Calculated properties

Formula & Case & Functional & Remark & Stable charge state at the VBM of GaN [e] & Equilibrium charge state with EF at the conduction band edge of GaN [e] \\
\hline
Ga vacancy near the interface of Al2O3 on GaN(0001) & 1.6 Å into the GaN from interface 2 (N-face (000-1) GaN against Al2O3), site bonded to 4 N & DFT-r2SCAN & one site in one model; shallow levels aren't counted; the defect moves or rebonds away from this site & 3 & -3 \\
an N vacancy near the interface of Si3N4 on the polar faces of GaN & 5.1 Å into the amorphous Si3N4 from interface 1, the Ga face, (0001), of GaN against Si3N4, at a site bonded to 3 Si & DFT-r2SCAN & one site in one model; shallow levels aren't counted; includes a wider rearrangement of the stack & 1 & 0.00 \\
interstitial H near the interface of SiO2 on the polar faces of GaN & 5.0 Å into the GaN from interface 1, the Ga face, (0001), of GaN against SiO2, bonded to 1 N at charge +1, bonded to 3 Ga at charge -1 & TASK & one site in one model; shallow levels aren't counted & 1 & -1 \\